HSE06 gives antisite Ta on the Cu sublattice in AgCu2TaSe4 (P-42m) a charge-state transition level (+1/0) referenced to the VBM of 0.90 eV, a charge-state transition level (+1/0) under the CBM of 1.41 eV, a charge-state transition level (0/−1) referenced to the VBM of 2.18 eV and a charge-state transition level (0/−1) under the CBM of 0.13 eV.